First-principles data

gas-phase reaction CH3N(CH3)CHO → CH3N(CH3)CO + H | a collision-limit estimate on CCSD(T)//PBE0-D3(BJ) with Lindemann falloff (remark: not checked against measurements) | log10 of the upper limit to the rate constant in s⁻¹ at 300 °C in 100 Pa of N2 -19.0
gas-phase reaction Al(CH3)Cl2 → AlCl2 + CH3 | a collision-limit estimate on r2SCAN-D4//PBE0-D3(BJ) with Lindemann falloff (remark: not checked against measurements) | log10 of the upper limit to the rate constant in s⁻¹ at 300 °C in 100 Pa of N2 -12.1
gas-phase reaction Al(Me-amd)I2 → Al(Me-amd)I + I, Me-amd: N,N'-dimethylacetamidinate | a collision-limit estimate on ωB97M(2)//PBE0-D3(BJ) with Lindemann falloff (remark: not checked against measurements) | log10 of the upper limit to the rate constant in s⁻¹ at 300 °C in 100 Pa of N2 -16.1
gas-phase reaction CoH(PF3)4 → Co(PF3)4 + H | a collision-limit estimate on r2SCAN-D4//PBE0-D3(BJ) with Lindemann falloff (remark: not checked against measurements) | log10 of the upper limit to the rate constant in s⁻¹ at 300 °C in 100 Pa of N2 -9.5
gas-phase reaction Al(CH3CH(CH2)CH3)2(CH2CHCH2) → Al(CH3CH(CH2)CH3)(CH2CHCH2)(CH3CHCH2) + CH3 | a collision-limit estimate on PBE0-D3(BJ) with Lindemann falloff (remark: not checked against measurements) | log10 of the upper limit to the rate constant in s⁻¹ at 300 °C in 100 Pa of N2 -9.0
gas-phase reaction CoH(PF3)4 → CoH(PF3)3 + PF3 | a collision-limit estimate on r2SCAN-D4//PBE0-D3(BJ) with Lindemann falloff (remark: not checked against measurements) | log10 of the upper limit to the rate constant in s⁻¹ at 300 °C in 100 Pa of N2 0.9
gas-phase reaction CHCCHCHCCH → CHCCHCHCC + H | a collision-limit estimate on ωB97M(2)//PBE0-D3(BJ) with Lindemann falloff (remark: not checked against measurements) | log10 of the upper limit to the rate constant in s⁻¹ at 300 °C in 100 Pa of N2 -32.1
gas-phase reaction WOF4 → WF4 + O | a collision-limit estimate on ωB97M-V//PBE0-D3(BJ) with Lindemann falloff (remark: not checked against measurements; the products need a change of spin) | log10 of the upper limit to the rate constant in s⁻¹ at 300 °C in 100 Pa of N2 -42.8
gas-phase reaction Al(N(CH3)2)2(Me-amd) → Al(N(CH3)2)2 + Me-amd, Me-amd: N,N'-dimethylacetamidinate | a collision-limit estimate on ωB97M-V//PBE0-D3(BJ) with Lindemann falloff (remark: not checked against measurements) | log10 of the upper limit to the rate constant in s⁻¹ at 300 °C in 100 Pa of N2 -25.3
gas-phase reaction CH3CHCH2 → CH2CH + CH3 | a collision-limit estimate on PBE0-D3(BJ) with Lindemann falloff (remark: not checked against measurements) | log10 of the upper limit to the rate constant in s⁻¹ at 300 °C in 100 Pa of N2 -19.4
gas-phase reaction Rh(CH2CHCH2)(CO)2 → Rh(CH2CHCH2)(CO) + CO | a collision-limit estimate on CCSD(T)//PBE0-D3(BJ) with Lindemann falloff (remark: not checked against measurements) | log10 of the upper limit to the rate constant in s⁻¹ at 300 °C in 100 Pa of N2 1.2
gas-phase reaction Si(CH3)3(OH) → Si(CH3)2(OH) + CH3 | a collision-limit estimate on r2SCAN-D4//PBE0-D3(BJ) with Lindemann falloff (remark: not checked against measurements) | log10 of the upper limit to the rate constant in s⁻¹ at 300 °C in 100 Pa of N2 -14.0